Computed values

HfNb2Te6 [C2/m] by rev-vdW-DF2 -> formation enthalpy -0.55 eV per atom
Nb2TiGe2 [P4/mbm] by rVV10 (remark: doubtful: it includes the strain energy of another functional's geometry) -> formation enthalpy -0.46 eV per atom
Zr2SiGeO8 [I-4m2] by r2SCAN -> formation enthalpy -3.14 eV per atom
(001) MoZr2Si6 surface [C222], 6.7 Å film by HSE06 -> work function φ 3.37 eV